[the study of doping limits (r²SCAN+rVV10, against HSE06's band edges)] Cd1 Na2 Se2 in Ibam: EC − EF at the n-type doping limit = 0.41 eV
[the study of doping limits (r²SCAN, against HSE06's band edges)] As1 Li1 Si1 Te1 in Pca2_1: EC − EF at the n-type doping limit = 0.88 eV
[the study of doping limits (r²SCAN, against HSE06's band edges)] Ga1 Rb1 Se2 in I4/mcm: EC − EF at the n-type doping limit = 1.32 eV
[the study of doping limits (r²SCAN, against HSE06's band edges)] Ge1 Hg2 P4 Si1 in I-4: EC − EF at the n-type doping limit = 0.13 eV, p-type pinning level E_pin − E_VBM = 0.18 eV
[the study of doping limits (r²SCAN+rVV10, against HSE06's band edges)] MgGa2Te4 in R-3m: EC − EF at the n-type doping limit = 0.10 eV, p-type pinning level E_pin − E_VBM = -0.10 eV, doping limit (lesser of n-type and p-type) = -0.10 eV
[the study of doping limits (r²SCAN+rVV10, against HSE06's band edges)] 3R β-In2Se3: EC − EF at the n-type doping limit = -0.88 eV
[the study of doping limits (r²SCAN, against HSE06's band edges)] Ag1 Cu2 P1 Se4 in I-4: EC − EF at the n-type doping limit = 0.66 eV
[the study of doping limits (r²SCAN, against HSE06's band edges)] Bi4 Cs11 O12 Tl1 in R3: EC − EF at the n-type doping limit = 1.05 eV